Simulation summary

crystal, symmetry, case, theory, E_surf [J m⁻²]
tetragonal Ag2RhZn5 (100) surface, I4/mmm, 3.9 Å thick, r2SCAN meta-GGA, 1.15